crystal & case & functional & remark & distance from Ta to its nearest bonded H neighbour [Å] & longest Ta-H bond distance [Å] & d$_{min}$(Ta–Ta) [Å] & maximum Ta–Ta bond length [Å] & length of the Ta-Si bond to the adsorbed species [Å] \\
\hline
bare Ta(110) & surface Ta atom (bonded to 2 H and 10 Ta, and to Si of the adsorbate; 0.2 Å above the adsorbate-free surface's top heavy atom) beside the adsorbed product of the step SiH4 → SiH3* + H*, coverage 0.81 per nm² & r2SCAN+rVV10 & the product may have lower forms & 1.91 & 1.99 & 2.83 & 3.41 & 2.62 \\